Relaxed structures from a DFT study of Ni at the coincidence interface of Rh(111) with N-terminated WC-type TaN(0001)

They can include metastable forms and reference structures, such as a clean host or a free molecule. Learned potentials proposed many of the starting structures, and made any amorphous part.

A periodic cell (N52NiRh95Ta39, net moment 1.6 μB), relaxed in r2SCAN with the first 42 atoms held:
187
Lattice="10.7495 0 0 -5.3747 9.3093 0 -5.3747 3.1031 22.7178" pbc="T T T"
Ta 5.364 3.093 19.242
Ta -2.479 3.802 19.221
Ta 3.282 5.258 19.212
Ta -4.564 5.951 19.209
Ta -1.654 6.655 19.212
Ta 1.223 7.398 19.221
Ta -6.622 8.13 19.209
Ta -3.706 8.823 19.209
Ta -0.821 9.541 19.242
Ta -8.687 10.27 19.242
Ta -5.771 10.991 19.212
Ta -2.888 11.704 19.221
Ta 0.41 4.532 19.253
N -2.947 5.473 20.343
N 2.905 6.968 20.343
N -4.964 7.635 20.312
N -4.101 10.463 20.343
N -0.821 3.292 20.441
N 2.099 4.085 20.441
N -5.826 4.811 20.35
N -0.047 6.218 20.441
N -2.087 8.3 20.35
N 0.832 9.041 20.45
N -6.979 9.793 20.35
N -1.27 11.221 20.45
N -9.081 11.952 20.45
Rh 0.444 7.637 22.11
Rh -7.671 12.317 22.11
Rh -2.291 12.259 22.11
Rh 1.814 5.198 22.228
Rh -6.22 5.251 22.236
Rh -3.533 5.37 22.234
Rh -0.868 5.414 22.228
Rh -7.641 7.527 22.234
Rh -2.272 7.739 22.236
Rh -9.038 9.901 22.182
Rh -6.401 9.914 22.236
Rh -3.719 10.006 22.234
Rh -0.965 10.03 22.182
Rh -10.265 12.283 22.182
Rh -5.089 12.293 22.228
Rh -4.964 7.635 22.28
Rh 0.44 1.428 1.693
Rh 3.113 1.445 1.677
Rh 5.78 1.431 1.694
Rh 8.488 1.417 1.686
Rh -0.925 3.745 1.706
Rh 7.126 3.733 1.676
Rh 1.755 3.775 1.706
Rh 4.438 3.782 1.686
Rh -2.301 6.059 1.694
Rh 0.388 6.081 1.705
Rh 3.076 6.115 1.692
Rh 5.766 6.076 1.659
Rh -3.609 8.406 1.663
Rh -0.96 8.402 1.688
Rh 1.726 8.422 1.676
Rh 4.435 8.431 1.658
Rh -0.947 0.65 3.866
Rh 1.748 0.655 3.881
Rh 4.435 0.663 3.869
Rh 7.116 0.655 3.869
Rh -2.292 2.979 3.879
Rh 0.404 2.978 3.886
Rh 3.098 2.982 3.878
Rh 5.78 2.981 3.87
Rh -3.635 5.311 3.876
Rh -0.948 5.312 3.885
Rh 1.751 5.316 3.89
Rh 4.44 5.309 3.866
Rh -4.974 7.637 3.866
Rh -2.285 7.645 3.874
Rh 0.403 7.647 3.878
Rh 3.093 7.642 3.871
Rh -0.945 2.212 6.065
Rh 1.752 2.209 6.072
Rh 4.429 2.207 6.095
Rh 7.111 2.211 6.093
Rh -2.294 4.529 6.075
Rh 0.4 4.537 6.071
Rh 3.08 4.537 6.072
Rh 5.762 4.531 6.076
Rh -3.635 6.857 6.06
Rh -0.943 6.862 6.065
Rh 1.736 6.87 6.076
Rh 4.423 6.869 6.054
Rh -4.969 9.195 6.058
Rh -2.277 9.187 6.076
Rh 0.401 9.196 6.093
Rh 3.084 9.202 6.072
Rh 0.357 1.434 8.247
Rh -2.277 6.13 8.247
Rh 5.771 6.09 8.244
Rh -3.635 8.426 8.242
Rh 4.423 8.41 8.238
Rh 3.068 1.435 8.29
Rh 5.767 1.436 8.273
Rh 8.428 1.449 8.278
Rh 1.726 3.737 8.275
Rh 4.419 3.737 8.286
Rh -0.979 3.791 8.258
Rh 7.103 3.782 8.284
Rh 0.434 6.099 8.263
Rh 3.097 6.056 8.26
Rh -0.918 8.439 8.285
Rh 1.759 8.409 8.282
Rh 0.263 2.997 10.419
Ni 1.778 5.201 10.417
Rh 4.475 5.264 10.429
Rh -3.583 5.395 10.436
Rh -0.879 5.41 10.405
Rh -4.981 7.643 10.385
Rh 3.116 7.553 10.421
Rh -2.268 7.725 10.42
Rh -6.398 9.942 10.421
Rh -3.729 9.989 10.426
Rh 5.806 2.99 10.491
Rh -2.317 3.08 10.545
Rh 0.508 7.572 10.543
Rh 1.708 9.92 10.494
Rh -0.985 10.03 10.503
Rh 2.957 2.983 10.559
N 4.136 1.906 12.203
N 7.044 2.624 12.195
N -0.82 3.273 12.218
N 2.116 4.083 12.184
N -0.035 6.218 12.202
N 0.831 9.053 12.199
N 4.946 4.813 12.298
N -2.945 5.478 12.312
N 2.915 6.954 12.302
N -4.959 7.635 12.349
N -2.095 8.306 12.301
N -6.971 9.776 12.305
N -4.099 10.453 12.316
Ta 2.495 2.402 13.423
Ta 5.376 3.093 13.417
Ta -2.471 3.797 13.429
Ta 0.416 4.527 13.383
Ta 3.29 5.249 13.431
Ta -1.643 6.65 13.434
Ta 1.227 7.397 13.423
Ta -6.623 8.123 13.449
Ta -0.818 9.54 13.414
Ta 2.07 10.263 13.414
Ta -5.764 10.989 13.444
Ta -4.558 5.946 13.453
Ta -3.699 8.821 13.453
N -3.719 2.612 14.903
N -0.817 3.336 14.911
N 2.064 4.06 14.904
N 4.959 4.758 14.927
N -2.892 5.464 14.931
N -0.003 6.192 14.906
N 2.877 6.926 14.928
N -4.961 7.633 14.942
N -2.056 8.348 14.926
N 0.821 9.069 14.903
N -7.034 9.79 14.928
N -4.114 10.508 14.931
N -1.232 11.218 14.903
Ta 2.486 2.387 16.325
Ta 5.375 3.095 16.328
Ta -2.479 3.808 16.326
Ta 0.414 4.53 16.322
Ta 3.301 5.249 16.323
Ta -4.55 5.955 16.328
Ta -1.652 6.67 16.325
Ta 1.234 7.396 16.324
Ta -6.62 8.116 16.328
Ta -3.713 8.828 16.328
Ta -0.825 9.544 16.327
Ta 2.065 10.26 16.328
Ta -5.782 10.979 16.327
N -0.817 3.338 17.74
N 2.061 4.063 17.738
N 4.952 4.762 17.728
N -2.897 5.465 17.722
N -0.006 6.192 17.739
N 2.876 6.929 17.721
N -4.962 7.634 17.716
N -2.057 8.346 17.728
N -7.032 9.792 17.729
N -4.115 10.507 17.722
N -3.722 2.614 17.751
N 0.819 9.069 17.75
N -1.235 11.219 17.751

A periodic cell (N52NiRh95Ta39, net moment 1.5 μB), relaxed in r2SCAN with the first 42 atoms held:
187
Lattice="10.7495 0 0 -5.3747 9.3093 0 -5.3747 3.1031 22.7178" pbc="T T T"
Ta 5.364 3.093 19.242
Ta -2.479 3.802 19.221
Ta 3.282 5.258 19.212
Ta -4.564 5.951 19.209
Ta -1.654 6.655 19.212
Ta 1.223 7.398 19.221
Ta -6.622 8.13 19.209
Ta -3.706 8.823 19.209
Ta -0.821 9.541 19.242
Ta -8.687 10.27 19.242
Ta -5.771 10.991 19.212
Ta -2.888 11.704 19.221
Ta 0.41 4.532 19.253
N -2.947 5.473 20.343
N 2.905 6.968 20.343
N -4.964 7.635 20.312
N -4.101 10.463 20.343
N -0.821 3.292 20.441
N 2.099 4.085 20.441
N -5.826 4.811 20.35
N -0.047 6.218 20.441
N -2.087 8.3 20.35
N 0.832 9.041 20.45
N -6.979 9.793 20.35
N -1.27 11.221 20.45
N -9.081 11.952 20.45
Rh 0.444 7.637 22.11
Rh -7.671 12.317 22.11
Rh -2.291 12.259 22.11
Rh 1.814 5.198 22.228
Rh -6.22 5.251 22.236
Rh -3.533 5.37 22.234
Rh -0.868 5.414 22.228
Rh -7.641 7.527 22.234
Rh -2.272 7.739 22.236
Rh -9.038 9.901 22.182
Rh -6.401 9.914 22.236
Rh -3.719 10.006 22.234
Rh -0.965 10.03 22.182
Rh -10.265 12.283 22.182
Rh -5.089 12.293 22.228
Rh -4.964 7.635 22.28
Rh 0.444 1.424 1.693
Rh 3.117 1.44 1.675
Rh 5.784 1.426 1.694
Rh 8.491 1.413 1.687
Rh -0.923 3.738 1.709
Rh 7.131 3.728 1.677
Rh 1.757 3.769 1.707
Rh 4.442 3.777 1.686
Rh -2.295 6.05 1.694
Rh 0.391 6.075 1.707
Rh 3.079 6.11 1.692
Rh 5.769 6.069 1.658
Rh -3.604 8.399 1.658
Rh -0.956 8.396 1.686
Rh 1.729 8.418 1.677
Rh 4.438 8.426 1.658
Rh -0.94 0.641 3.866
Rh 1.755 0.641 3.872
Rh 7.122 0.646 3.867
Rh 4.44 0.653 3.871
Rh -2.287 2.971 3.885
Rh 0.413 2.967 3.893
Rh 3.103 2.971 3.877
Rh 5.785 2.973 3.868
Rh -3.63 5.305 3.875
Rh -0.943 5.307 3.895
Rh 1.758 5.308 3.887
Rh 4.447 5.301 3.867
Rh -4.966 7.629 3.858
Rh -2.282 7.637 3.866
Rh 0.409 7.639 3.879
Rh 3.1 7.633 3.873
Rh -0.937 2.202 6.067
Rh 1.76 2.195 6.075
Rh 4.438 2.191 6.093
Rh 7.12 2.2 6.089
Rh -2.288 4.518 6.079
Rh 0.405 4.525 6.068
Rh 3.09 4.52 6.068
Rh 5.771 4.516 6.076
Rh -3.625 6.844 6.057
Rh -0.934 6.855 6.071
Rh 1.745 6.86 6.074
Rh 4.432 6.857 6.054
Rh -4.96 9.182 6.054
Rh -2.269 9.177 6.075
Rh 0.41 9.186 6.092
Rh 3.092 9.193 6.071
Rh 0.366 1.411 8.245
Rh 3.114 6.041 8.246
Rh 5.784 6.074 8.24
Rh -3.621 8.408 8.239
Rh 4.432 8.397 8.234
Rh 3.088 1.397 8.296
Rh 5.772 1.413 8.282
Rh 8.432 1.436 8.278
Rh 1.743 3.697 8.267
Rh 4.435 3.708 8.279
Rh -0.969 3.774 8.263
Rh 7.109 3.764 8.286
Rh -2.265 6.115 8.253
Rh 0.448 6.081 8.262
Rh -0.904 8.423 8.284
Rh 1.766 8.399 8.28
Rh 0.271 2.96 10.417
Rh 1.82 5.165 10.425
Rh 4.494 5.246 10.424
Rh -3.574 5.383 10.434
Rh -0.875 5.407 10.412
Rh 3.129 7.538 10.424
Rh -4.969 7.627 10.382
Rh -2.243 7.748 10.419
Rh -6.396 9.926 10.415
Rh -3.735 9.954 10.433
Rh 3.043 2.863 10.548
Rh 5.799 2.95 10.495
Rh -2.317 3.068 10.543
Rh 1.712 9.911 10.484
Ni -0.956 10.014 10.504
Rh 0.498 7.584 10.552
N 4.126 1.9 12.166
N 7.039 2.629 12.193
N -0.823 3.284 12.221
N 2.109 4.101 12.224
N -0.052 6.242 12.216
N 0.805 9.06 12.188
N 4.94 4.821 12.301
N -2.946 5.481 12.312
N 2.91 6.973 12.313
N -4.967 7.641 12.346
N -2.077 8.331 12.296
N -6.973 9.78 12.302
N -4.106 10.467 12.31
Ta 2.496 2.403 13.423
Ta 5.364 3.096 13.406
Ta -2.477 3.8 13.428
Ta 0.409 4.539 13.393
Ta 3.283 5.262 13.441
Ta -1.657 6.661 13.439
Ta 1.22 7.41 13.428
Ta -3.698 8.827 13.441
Ta -0.82 9.552 13.416
Ta 2.064 10.267 13.409
Ta -5.769 10.997 13.442
Ta -4.561 5.955 13.451
Ta -6.627 8.134 13.455
N -3.724 2.617 14.899
N -0.82 3.342 14.912
N 2.061 4.067 14.912
N 4.954 4.763 14.926
N -2.897 5.468 14.932
N -0.009 6.199 14.91
N 2.873 6.934 14.933
N -4.962 7.638 14.941
N -2.061 8.354 14.926
N 0.819 9.076 14.905
N -7.036 9.796 14.927
N -4.117 10.514 14.928
N -1.237 11.226 14.898
Ta 2.483 2.391 16.324
Ta 5.372 3.1 16.325
Ta -2.482 3.811 16.326
Ta 0.411 4.534 16.325
Ta 3.298 5.253 16.327
Ta -4.553 5.959 16.328
Ta -1.656 6.675 16.326
Ta 1.231 7.401 16.326
Ta -6.622 8.12 16.329
Ta -3.716 8.832 16.326
Ta -0.827 9.549 16.326
Ta 2.062 10.265 16.327
Ta -5.784 10.984 16.326
N -0.819 3.339 17.74
N 2.06 4.065 17.74
N 4.952 4.764 17.729
N -2.899 5.467 17.722
N -0.008 6.195 17.74
N 2.875 6.933 17.722
N -4.963 7.637 17.715
N -2.059 8.35 17.728
N -7.034 9.795 17.729
N -4.117 10.509 17.721
N -1.237 11.222 17.75
N -3.724 2.616 17.75
N 0.817 9.072 17.75

A periodic cell (N52NiRh95Ta39, net moment 1.8 μB), relaxed in r2SCAN with the first 42 atoms held:
187
Lattice="10.7495 0 0 -5.3747 9.3093 0 -5.3747 3.1031 22.7178" pbc="T T T"
Ta 5.364 3.093 19.242
Ta -2.479 3.802 19.221
Ta 3.282 5.258 19.212
Ta -4.564 5.951 19.209
Ta -1.654 6.655 19.212
Ta 1.223 7.398 19.221
Ta -6.622 8.13 19.209
Ta -3.706 8.823 19.209
Ta -0.821 9.541 19.242
Ta -8.687 10.27 19.242
Ta -5.771 10.991 19.212
Ta -2.888 11.704 19.221
Ta 0.41 4.532 19.253
N -2.947 5.473 20.343
N 2.905 6.968 20.343
N -4.964 7.635 20.312
N -4.101 10.463 20.343
N -0.821 3.292 20.441
N 2.099 4.085 20.441
N -5.826 4.811 20.35
N -0.047 6.218 20.441
N -2.087 8.3 20.35
N 0.832 9.041 20.45
N -6.979 9.793 20.35
N -1.27 11.221 20.45
N -9.081 11.952 20.45
Rh 0.444 7.637 22.11
Rh -7.671 12.317 22.11
Rh -2.291 12.259 22.11
Rh 1.814 5.198 22.228
Rh -6.22 5.251 22.236
Rh -3.533 5.37 22.234
Rh -0.868 5.414 22.228
Rh -7.641 7.527 22.234
Rh -2.272 7.739 22.236
Rh -9.038 9.901 22.182
Rh -6.401 9.914 22.236
Rh -3.719 10.006 22.234
Rh -0.965 10.03 22.182
Rh -10.265 12.283 22.182
Rh -5.089 12.293 22.228
Rh -4.964 7.635 22.28
Rh 0.443 1.432 1.694
Rh 3.116 1.449 1.676
Rh 5.784 1.433 1.693
Rh 8.491 1.421 1.687
Rh -0.922 3.747 1.707
Rh 7.129 3.735 1.676
Rh 1.757 3.778 1.707
Rh 4.441 3.784 1.686
Rh -2.297 6.059 1.691
Rh 0.391 6.083 1.705
Rh 3.08 6.118 1.692
Rh 5.768 6.078 1.658
Rh -3.605 8.409 1.658
Rh -0.957 8.404 1.685
Rh 1.729 8.425 1.675
Rh 4.438 8.435 1.66
Rh -0.943 0.658 3.873
Rh 1.753 0.657 3.876
Rh 4.439 0.667 3.866
Rh 7.12 0.661 3.867
Rh -2.288 2.986 3.88
Rh 0.408 2.986 3.894
Rh 3.103 2.986 3.878
Rh 5.786 2.986 3.869
Rh -3.629 5.318 3.873
Rh -0.944 5.319 3.887
Rh 1.756 5.322 3.885
Rh 4.448 5.316 3.866
Rh -4.966 7.644 3.859
Rh 3.1 7.648 3.871
Rh -2.282 7.65 3.863
Rh 0.407 7.653 3.878
Rh -0.938 2.223 6.068
Rh 1.759 2.218 6.074
Rh 4.439 2.211 6.092
Rh 7.12 2.218 6.093
Rh -2.287 4.538 6.079
Rh 0.406 4.549 6.072
Rh 3.092 4.543 6.064
Rh 5.772 4.537 6.074
Rh -3.627 6.866 6.053
Rh -0.934 6.871 6.066
Rh 1.745 6.881 6.07
Rh 4.431 6.879 6.054
Rh -4.963 9.205 6.057
Rh -2.273 9.196 6.067
Rh 0.408 9.201 6.089
Rh 3.091 9.211 6.071
Rh 0.362 1.446 8.25
Rh -2.258 6.14 8.25
Rh 3.118 6.071 8.241
Rh 5.788 6.098 8.239
Rh -3.628 8.432 8.235
Rh 4.431 8.426 8.24
Rh 3.08 1.427 8.282
Rh 5.782 1.438 8.271
Rh 8.437 1.46 8.283
Rh 1.738 3.733 8.257
Rh 4.439 3.735 8.278
Rh -0.969 3.814 8.272
Rh 7.119 3.789 8.285
Rh 0.45 6.118 8.267
Rh -0.907 8.443 8.28
Rh 1.763 8.423 8.283
Rh 0.278 3.027 10.419
Rh 1.825 5.219 10.404
Rh 4.494 5.267 10.424
Rh -3.563 5.4 10.427
Rh 3.109 7.556 10.423
Rh -4.973 7.653 10.385
Rh -2.27 7.741 10.409
Rh -6.396 9.956 10.424
Rh -3.724 9.99 10.425
Rh 3.01 2.935 10.54
Rh 5.823 2.987 10.492
Rh -2.298 3.093 10.546
Rh -0.834 5.527 10.459
Ni 0.495 7.672 10.514
Rh 1.708 9.899 10.507
Rh -0.968 10.014 10.495
N 4.126 1.905 12.201
N 7.035 2.621 12.195
N -0.829 3.273 12.217
N 2.112 4.076 12.222
N -0.034 6.208 12.229
N 0.828 9.037 12.184
N 4.938 4.814 12.299
N -2.941 5.469 12.308
N 2.893 6.96 12.304
N -4.962 7.632 12.347
N -2.098 8.295 12.302
N -6.984 9.774 12.302
N -4.102 10.453 12.314
Ta 2.495 2.389 13.432
Ta 5.37 3.091 13.414
Ta -2.48 3.788 13.43
Ta 0.413 4.52 13.398
Ta 3.283 5.254 13.439
Ta -4.56 5.941 13.45
Ta -1.648 6.643 13.431
Ta 1.217 7.394 13.428
Ta -6.628 8.12 13.446
Ta -0.821 9.536 13.408
Ta 2.058 10.255 13.411
Ta -5.77 10.983 13.439
Ta -3.702 8.819 13.452
N -3.725 2.609 14.903
N -0.821 3.33 14.912
N 2.061 4.057 14.912
N 4.955 4.758 14.926
N -2.896 5.459 14.93
N -0.009 6.187 14.914
N 2.875 6.923 14.93
N -4.963 7.629 14.94
N -2.059 8.346 14.926
N 0.815 9.066 14.901
N -7.037 9.785 14.925
N -4.117 10.504 14.932
N -1.235 11.214 14.904
Ta 2.483 2.384 16.327
Ta 5.372 3.093 16.328
Ta -2.482 3.804 16.327
Ta 0.411 4.527 16.327
Ta 3.299 5.247 16.326
Ta -4.552 5.953 16.328
Ta -1.656 6.668 16.325
Ta 1.231 7.394 16.324
Ta -6.622 8.114 16.327
Ta -3.716 8.825 16.328
Ta -0.827 9.542 16.326
Ta 2.061 10.257 16.327
Ta -5.785 10.976 16.326
N -0.819 3.335 17.74
N 2.06 4.061 17.74
N 4.952 4.761 17.729
N -2.899 5.463 17.722
N -0.008 6.191 17.74
N 2.874 6.929 17.721
N -4.964 7.632 17.715
N -2.059 8.345 17.728
N -7.034 9.79 17.728
N -4.118 10.505 17.722
N -3.723 2.612 17.751
N 0.817 9.067 17.75
N -1.237 11.217 17.751

A periodic cell (N52NiRh95Ta39, net moment 0.7 μB), relaxed in r2SCAN with the first 42 atoms held:
187
Lattice="10.7495 0 0 -5.3747 9.3093 0 -5.3747 3.1031 22.7178" pbc="T T T"
Ta 5.364 3.093 19.242
Ta -2.479 3.802 19.221
Ta 3.282 5.258 19.212
Ta -4.564 5.951 19.209
Ta -1.654 6.655 19.212
Ta 1.223 7.398 19.221
Ta -6.622 8.13 19.209
Ta -3.706 8.823 19.209
Ta -0.821 9.541 19.242
Ta -8.687 10.27 19.242
Ta -5.771 10.991 19.212
Ta -2.888 11.704 19.221
Ta 0.41 4.532 19.253
N -2.947 5.473 20.343
N 2.905 6.968 20.343
N -4.964 7.635 20.312
N -4.101 10.463 20.343
N -0.821 3.292 20.441
N 2.099 4.085 20.441
N -5.826 4.811 20.35
N -0.047 6.218 20.441
N -2.087 8.3 20.35
N 0.832 9.041 20.45
N -6.979 9.793 20.35
N -1.27 11.221 20.45
N -9.081 11.952 20.45
Rh 0.444 7.637 22.11
Rh -7.671 12.317 22.11
Rh -2.291 12.259 22.11
Rh 1.814 5.198 22.228
Rh -6.22 5.251 22.236
Rh -3.533 5.37 22.234
Rh -0.868 5.414 22.228
Rh -7.641 7.527 22.234
Rh -2.272 7.739 22.236
Rh -9.038 9.901 22.182
Rh -6.401 9.914 22.236
Rh -3.719 10.006 22.234
Rh -0.965 10.03 22.182
Rh -10.265 12.283 22.182
Rh -5.089 12.293 22.228
Rh -4.964 7.635 22.28
Rh 0.444 1.427 1.693
Rh 3.117 1.444 1.678
Rh 5.783 1.428 1.696
Rh 8.491 1.415 1.687
Rh -0.922 3.744 1.706
Rh 7.13 3.731 1.676
Rh 1.759 3.774 1.707
Rh 4.442 3.78 1.687
Rh -2.296 6.055 1.694
Rh 0.392 6.08 1.708
Rh 3.08 6.113 1.693
Rh 5.769 6.072 1.658
Rh -3.604 8.403 1.659
Rh -0.956 8.401 1.692
Rh 1.729 8.42 1.68
Rh 4.438 8.429 1.658
Rh -0.94 0.647 3.867
Rh 1.754 0.648 3.875
Rh 4.442 0.661 3.879
Rh 7.123 0.653 3.87
Rh -2.286 2.977 3.88
Rh 0.411 2.975 3.888
Rh 3.102 2.979 3.879
Rh 5.787 2.98 3.87
Rh -3.63 5.309 3.874
Rh -0.942 5.309 3.89
Rh 1.758 5.314 3.889
Rh 4.447 5.307 3.871
Rh -4.966 7.635 3.858
Rh -2.282 7.64 3.875
Rh 0.412 7.642 3.887
Rh 3.102 7.639 3.875
Rh -0.938 2.209 6.067
Rh 1.76 2.206 6.076
Rh 4.439 2.202 6.093
Rh 7.118 2.209 6.096
Rh -2.289 4.526 6.077
Rh 0.407 4.533 6.07
Rh 3.095 4.531 6.074
Rh 5.768 4.527 6.082
Rh -3.625 6.852 6.056
Rh -0.932 6.858 6.07
Rh 1.754 6.865 6.086
Rh 4.434 6.863 6.059
Rh -4.96 9.189 6.054
Rh -2.27 9.184 6.076
Rh 0.412 9.191 6.099
Rh 3.094 9.2 6.075
Rh 0.365 1.426 8.246
Rh -2.27 6.121 8.249
Rh -3.629 8.415 8.238
Rh 4.434 8.405 8.238
Rh 3.081 1.419 8.282
Rh 5.778 1.442 8.276
Rh 8.437 1.448 8.28
Rh 1.739 3.722 8.263
Rh 4.432 3.744 8.305
Rh -0.972 3.787 8.261
Rh 7.108 3.784 8.288
Rh 0.45 6.097 8.265
Rh 3.126 6.052 8.262
Rh 5.778 6.081 8.257
Rh -0.909 8.431 8.282
Rh 1.77 8.413 8.289
Rh 0.268 2.983 10.419
Rh 1.836 5.198 10.423
Rh -3.582 5.391 10.436
Rh -0.875 5.418 10.413
Rh 3.156 7.533 10.434
Rh -4.973 7.636 10.38
Rh -2.268 7.714 10.421
Rh -6.39 9.933 10.418
Rh -3.72 9.97 10.43
Rh 3.011 2.91 10.539
Rh 5.783 3.015 10.496
Ni 4.534 5.242 10.462
Rh 1.726 9.938 10.492
Rh -0.961 9.998 10.488
Rh -2.321 3.079 10.552
Rh 0.513 7.597 10.553
N 4.119 1.911 12.193
N 7.046 2.628 12.195
N -0.819 3.277 12.222
N 2.117 4.083 12.211
N 4.928 4.818 12.247
N -0.057 6.228 12.221
N 0.821 9.053 12.196
N -2.944 5.476 12.313
N 2.909 6.958 12.307
N -4.965 7.633 12.343
N -2.102 8.304 12.303
N -6.977 9.781 12.302
N -4.103 10.455 12.315
Ta 2.491 2.397 13.428
Ta 5.367 3.102 13.4
Ta -2.475 3.797 13.43
Ta 0.414 4.532 13.392
Ta 3.287 5.254 13.431
Ta -4.568 5.941 13.432
Ta -1.654 6.654 13.444
Ta 1.22 7.4 13.429
Ta -6.627 8.13 13.445
Ta -0.824 9.543 13.412
Ta 2.064 10.266 13.412
Ta -5.77 10.989 13.444
Ta -3.705 8.823 13.453
N -3.724 2.614 14.9
N -0.82 3.338 14.913
N 2.06 4.062 14.91
N 4.954 4.762 14.912
N -2.898 5.464 14.93
N -0.008 6.195 14.913
N 2.872 6.93 14.928
N -4.965 7.632 14.938
N -2.06 8.351 14.928
N 0.817 9.072 14.902
N -7.037 9.791 14.927
N -4.118 10.509 14.933
N -1.235 11.221 14.9
Ta 2.483 2.388 16.326
Ta 5.372 3.097 16.323
Ta -2.482 3.809 16.326
Ta 0.411 4.531 16.325
Ta 3.297 5.251 16.322
Ta -4.553 5.956 16.323
Ta -1.656 6.672 16.327
Ta 1.231 7.398 16.326
Ta -6.623 8.117 16.326
Ta -3.717 8.829 16.328
Ta -0.827 9.547 16.326
Ta 2.061 10.262 16.327
Ta -5.785 10.981 16.328
N -0.819 3.338 17.74
N 2.06 4.064 17.739
N 4.951 4.763 17.726
N -2.901 5.465 17.721
N -0.008 6.193 17.74
N 2.875 6.93 17.721
N -4.964 7.633 17.714
N -2.059 8.348 17.729
N -7.035 9.792 17.728
N -4.117 10.507 17.722
N -1.236 11.22 17.75
N -3.724 2.615 17.75
N 0.817 9.07 17.75
